Crystal  Symmetry  Case  Method  Remark  Result
Ba2LaTaO6  #148  (10-10) plane strained biaxially by -1.2%  MACE-MPA-0 (machine-learned potential)  without LO-TO splitting  top optical phonon 746 cm⁻¹
Pb4HgZnTe6  #156  -  B3LYP  -  volume 44.3 Å³ per atom